DFT results

Crystal; Space group; Functional; Bader volume averaged over Y sites [Å³]; Bader volume averaged over W sites [Å³]; Bader volume averaged over Ge sites [Å³]
YWGe₃; P6₃/mmc; r2SCAN meta-GGA; 15.8; 17.3; 20.5